Simulation summary

compound & case & theory & remark & result \\
\hline
SiCl₂CH₃(ads) → CH₃(ads) + SiCl₂(ads) on NiSi(010) (Ni–Si termination, axis order b < a < c) & - & r2SCAN+rVV10//rev-vdW-DF2 & not checked against measurements & reaction energy (each species adsorbed separately) -0.68 eV \\
GaAs (gallium arsenide) & O_As–Sn_Ga, charge 0, atom: As with 3 Ga at 2.43 to 2.44 Å and 1 Sn at 2.67 Å, 2.7 Å from the defect & r2SCAN & - & Bader charge of As (ground state) -0.70 e; change in the Bader charge of As (from the perfect crystal) -0.03 e \\